At the DFT (PBE) level, Nb2TaC3 (space group Immm, No. 71) ((100) biaxial strain, ε = -2.4%) shows a calculated bandgap of 0.0 eV. At the DFT (PBE) level, cubic Laves phase Mn2Zr (non-spin-polarized) shows a calculated bandgap of 0.0 eV. According to DFT (PBEsol), InBiO3 (space group R32, No. 155) (+0.75% shear deformation between [1-100] and [11-20]) has a calculated bandgap of 1.7 eV. At the DFT (PBEsol) level, AuHf2 (space group I4/mmm, No. 139) ((001) biaxial strain, ε = -0.75%) shows a calculated bandgap of 0.0 eV. At the PBE0 level, wurtzite CdO (space group P63mc, No. 186) ((0001) biaxial strain, ε = +1%) shows a calculated bandgap of 1.8 eV. As measured, unstrained CdO (phase not stated) has a band gap of 0.84 eV (indirect). At the DFT (PBEsol) level, RuTaO4 (space group P21/c, No. 14) shows a calculated bandgap of 0.0 eV. According to GLLB-SC, rocksalt ZnO has a calculated bandgap of 2.3 eV. Experimentally, ZnO (P63mc) has a band gap of 3.2 eV (bulk). At the r2SCAN+rVV10 level, Al6PAs3Sb2 (space group Pmm2, No. 25) (uniaxially strained by -1.2% along [010]) shows a calculated bandgap of 1.0 eV.